Calculated properties

With r2SCAN+rVV10, we obtain for the etch step (*Ge)SiF3 → *GeF + SiF2(g) (SiF2 leaving; once the site has reacted with 2 F2; Ge in place of three of the site's Si neighbours) on (2×1) Si(100) with F on every dimer atom, one each (surface unit cell of 1.18 nm²) a ZPE correction to the reaction energy with products fully separated of -0.10 eV.